[GGA-PBEsol] InGaZnO4 (indium gallium zinc oxide) (R3m, #160), substitutional Cd on the Ga site (CdGa), 1 out of 4: maximum local spin moment = 0.191 μB
[r²SCAN] elpasolite CoNaRb2F6: maximum local spin moment = 3.210 μB